{"formula": "a-Si3N4 with 4.3 NH2/nm² and 4.3 NH/nm²", "case": "reaction [C2H3O2]* + HfCp(OMe)3 → OMe* + [C2H3O2]Hf(C5H5)(OMe)2 (HfCp(OMe)3 = (cyclopentadienyl)trimethoxohafnium) at a full inhibitor layer of acetic acid (bound by AcOH + NH2* → C2H3O2* + NH3; 4.3 per nm²), 1.16 nm² supercell, gas pressure 10 Pa", "xc": "transition-state theory on optB88-vdW//r²SCAN+rVV10", "remark": "not checked against measurements; a higher saddle may lie on the way; from a constrained structure, not a true saddle; its edge-sharing tetrahedra may be unusually reactive; one patch of a glass that a learned potential made; the by-product is still bonded; the slab has a lower form; with estimated vibrations", "log10 of the net rate per site in s⁻¹, ignoring competing reactions (150 °C)": -13.1, "log10 of the net rate per site in s⁻¹, ignoring competing reactions (250 °C)": -11.9, "log10 of the net rate per site in s⁻¹, ignoring competing reactions (350 °C)": -11.1}
{"formula": "amorphous Al2O3 with 7.2 OH per nm², carrying the product of Ru(dmbd)(CO)3 → Ru(dmbd)(CO)2* + CO", "case": "reaction Ru(dmbd)(CO)2* + H2 → Ru(dmbd)(CO)2(H2) (which leaves the surface), 1.11 nm² cell, gas at 10 Pa", "xc": "transition-state theory on rev-vdW-DF2//r²SCAN+rVV10", "remark": "not checked against measurements; one patch of a glass that a learned potential made; the slab has a lower form", "log10 of the net rate per site in s⁻¹, ignoring competing reactions (150 °C)": -4.1, "log10 of the net rate per site in s⁻¹, ignoring competing reactions (250 °C)": -2.5, "log10 of the net rate per site in s⁻¹, ignoring competing reactions (350 °C)": -1.4, "log10 of the net rate per site in s⁻¹, ignoring competing reactions (450 °C)": -0.6}
{"formula": "amorphous HfO2 with 6.7×10¹⁴ OH/cm²", "case": "reaction [C2H3O2]* + Ru(tmm)(CO)3 → [C2H3O2]Ru(tmm)(CO)2* + CO (Ru(tmm)(CO)3 = tricarbonyl(trimethylenemethane)ruthenium) at a full inhibitor layer of acetic acid (bound by AcOH + OH* → C2H3O2* + H2O; 6.7 per nm²), less one molecule per cell,, 1.19 nm² supercell, gas pressure 10 Pa", "xc": "transition-state theory on rev-vdW-DF2//r²SCAN+rVV10", "remark": "not checked against measurements; an unconfirmed saddle; one patch of a glass that a learned potential made; with estimated vibrations", "log10 of the net rate per site in s⁻¹, ignoring competing reactions (150 °C)": -16.9, "log10 of the net rate per site in s⁻¹, ignoring competing reactions (250 °C)": -13.8, "log10 of the net rate per site in s⁻¹, ignoring competing reactions (350 °C)": -11.6}
{"formula": "pristine W(110)", "case": "reaction HfCp2Cl2 → C10H9Cl2Hf* + H* (by C-H scission; HfCp2Cl2 = dichlorobis(cyclopentadienyl)hafnium) at a full inhibitor layer of (dimethylamino)trimethylsilane (bound by SiMe3(NMe2) → SiC5H14N* + ½ H2; 2.0 per nm²), 1.48 nm² supercell, gas pressure 10 Pa", "xc": "transition-state theory on r²SCAN+rVV10", "remark": "not checked against measurements; from a constrained structure, not a true saddle; the inhibitors move aside, over an unknown barrier; the top may be a constrained point on the way into the layer; with estimated vibrations", "log10 of the net rate per site in s⁻¹, ignoring competing reactions (150 °C)": -3.2, "log10 of the net rate per site in s⁻¹, ignoring competing reactions (250 °C)": -3.0, "log10 of the net rate per site in s⁻¹, ignoring competing reactions (350 °C)": -2.8}
{"formula": "pristine Ru(0001)", "case": "reaction HfCl4 → HfCl4* (between the inhibitors) at a full inhibitor layer of butanal (bound by butanal → C4H7O* + ½ H2; 3.8 per nm²), 1.57 nm² supercell, gas pressure 10 Pa", "xc": "transition-state theory on rev-vdW-DF2//r²SCAN+rVV10", "remark": "not checked against measurements; from a constrained structure, not a true saddle; the inhibitors move aside, over an unknown barrier; the top may be a constrained point on the way into the layer; with estimated vibrations", "log10 of the net rate per site in s⁻¹, ignoring competing reactions (150 °C)": 1.0, "log10 of the net rate per site in s⁻¹, ignoring competing reactions (250 °C)": 0.7, "log10 of the net rate per site in s⁻¹, ignoring competing reactions (350 °C)": 0.5}
{"formula": "amorphous Ta2O5 with 4.7 OH per nm²", "case": "reaction [C2H5O]* + Ru(tmm)(CO)3 → [C2H5O]Ru(tmm)(CO)2* + CO (Ru(tmm)(CO)3 = tricarbonyl(trimethylenemethane)ruthenium) at a full inhibitor layer of ethanol (bound by EtOH + OH* → C2H5O* + H2O; 4.7 per nm²), less one molecule per cell,, 1.27 nm² cell, gas at 10 Pa", "xc": "transition-state theory on ωB97M-V//r²SCAN+rVV10", "remark": "not checked against measurements; an unconfirmed saddle; one patch of a glass that a learned potential made; the slab has a lower form; with estimated vibrations", "log10 of the net rate per site in s⁻¹, ignoring competing reactions (150 °C)": -13.3, "log10 of the net rate per site in s⁻¹, ignoring competing reactions (250 °C)": -11.0, "log10 of the net rate per site in s⁻¹, ignoring competing reactions (350 °C)": -9.5}
{"formula": "amorphous SiO2 with 4.1 OH per nm²", "case": "reaction C4H10O3P* + H2 → BuPO3H2 + H* at a full inhibitor layer of butylphosphonic acid (bound by BuPO3H2 + OH* → PC4H10O3* + H2O; 3.4 per nm²), 1.45 nm² cell, gas at 10 Pa", "xc": "transition-state theory on r²SCAN+rVV10", "remark": "this method missed its lab check on layers' densities and losses; one patch of a glass that a learned potential made; the loss may only thin the layer; the slab has a lower form", "log10 of the net rate per site in s⁻¹, ignoring competing reactions (150 °C)": -14.9, "log10 of the net rate per site in s⁻¹, ignoring competing reactions (250 °C)": -11.8, "log10 of the net rate per site in s⁻¹, ignoring competing reactions (350 °C)": -9.7, "log10 of the net rate per site in s⁻¹, ignoring competing reactions (450 °C)": -8.3}
{"formula": "clean TiN (100) facet", "case": "reaction [C2H3O2]* + RuCp2 → C5H5* + [C2H3O2]Ru(C5H5)* (RuCp2 = bis(cyclopentadienyl)ruthenium) at a full inhibitor layer of acetic acid (bound by AcOH → C2H3O2* + ½ H2; 5.6 per nm²), 1.78 nm² supercell, gas pressure 10 Pa", "xc": "transition-state theory on r²SCAN+rVV10", "remark": "not checked against measurements; from a constrained structure, not a true saddle; the final products' energy is unknown; with estimated vibrations", "log10 of the net rate per site in s⁻¹, ignoring competing reactions (150 °C)": -41.1, "log10 of the net rate per site in s⁻¹, ignoring competing reactions (250 °C)": -33.2, "log10 of the net rate per site in s⁻¹, ignoring competing reactions (350 °C)": -27.7}